Q: What does DD-RSH-CAM give for interstitial W in Cu2O (Pn-3m) (remark: this charge state isn't settled)?
A: The dNN(W–O) at q = +3 is 1.85 angstrom, the dNN(W–O) at q = +1 is 1.83 angstrom and the dNN(W–O) at q = 0 is 1.79 angstrom.

Task: estimate the DD-RSH-CAM result for W incorporated on the Y sublattice in rhombohedral YOF (#166).
Answer: dNN(W–O) at q = -1 2.05 angstrom, tungsten displacement from the lattice site in the -1 charge state 0.89 angstrom, dNN(W–O) at q = -2 2.05 angstrom, tungsten displacement from the lattice site in the -2 charge state 1.03 angstrom, dNN(W–O) at q = -5 2.08 angstrom and tungsten displacement from the lattice site in the -5 charge state 0.65 angstrom

Task: estimate the DFT (r2SCAN) result for W on Nb's site in ferroelectric LiNbO3 (R3c) (remark: this charge state isn't settled).
Answer: dNN(W–O) at q = -1 1.89 angstrom and tungsten displacement from the lattice site in the -1 charge state 0.11 angstrom

Q: What does hybrid DFT (HSE06) give for a W interstitial defect in argutite (GeO2) (remark: this charge state isn't settled)?
A: The dNN(W–O) at q = +3 is 1.88 angstrom and the dNN(W–O) at q = +2 is 1.95 angstrom.

Task: estimate the hybrid DFT (HSE06) result for a W interstitial defect in HfO2 (#137) (remark: this charge state isn't settled).
Answer: dNN(W–O) at q = +6 1.86 angstrom, dNN(W–O) at q = +4 2.07 angstrom and dNN(W–O) at q = +2 2.12 angstrom

Q: What does hybrid DFT (HSE06) give for a W interstitial defect in cubic Y2O3 (#206)?
A: The dNN(W–O) at q = +6 is 1.91 angstrom, the dNN(W–O) at q = +5 is 1.94 angstrom, the dNN(W–O) at q = +4 is 2.00 angstrom, the dNN(W–O) at q = +3 is 2.12 angstrom, the dNN(W–O) at q = +2 is 2.16 angstrom and the dNN(W–O) at q = +1 is 2.23 angstrom.

Task: estimate the DFT (r2SCAN) result for W incorporated on the Ba sublattice in tetragonal BaTiO3 (#99) (remark: the perfect host is probably unstable at 0 K).
Answer: dNN(W–O) at q = +4 1.84 angstrom, tungsten displacement from the lattice site in the +4 charge state 1.02 angstrom, dNN(W–O) at q = +3 1.82 angstrom, tungsten displacement from the lattice site in the +3 charge state 1.04 angstrom, dNN(W–O) at q = +2 1.98 angstrom and tungsten displacement from the lattice site in the +2 charge state 0.98 angstrom

Task: estimate the DD-RSH-CAM result for W on Ti's site in rutile TiO2 (P42/mnm).
Answer: dNN(W–O) at q = +2 1.88 angstrom, tungsten displacement from the lattice site in the +2 charge state 0.01 angstrom, dNN(W–O) at q = +1 1.91 angstrom, tungsten displacement from the lattice site in the +1 charge state 0.00 angstrom, dNN(W–O) at q = 0 1.91 angstrom and tungsten displacement from the lattice site in the 0 charge state 0.01 angstrom